Calculated properties

| Compound | Space group | System | Method | Remark | Result |
|---|---|---|---|---|---|
| CaLiBi | I4/mmm | - | DFT (r2SCAN) | without LO-TO splitting | highest zone-center phonon frequency 290 cm⁻¹ |
| SnSb4Te7 | P-3m1 | - | DFT (r2SCAN) | - | calculated smallest direct gap 0.295 eV |
| copper(III) fluoride (CuF3) | P6322 | - | DFT (r2SCAN) | - | volume 10.6 Å³ per atom |
| LaFeAl4Ge2 | R-3m | - | DFT (r2SCAN) | - | density of states within about 0.2 eV of the Fermi level 0.563 states/eV per atom |
| tetradymite (Bi2Te2S) | R-3m | +1.12% shear, axes [1-100] and [0001] | rVV10 | - | energy relative to the unstrained cell 0.249 meV/atom; shear stress 0.213 GPa |
| MgZn4Se3Te2 | R3m | -1% biaxial strain in the (0001) plane | RS-DDH+SOC | - | calculated smallest direct gap 1.302 eV |
| Na3Ir3Se5S | Cm | - | DFT (LDA) | doubtful: it includes the strain energy of another functional's geometry | formation energy -0.61 eV per atom |
| InSbO3 | R3m | - | DFT (LDA) | - | mean electron effective mass 0.44 electron masses |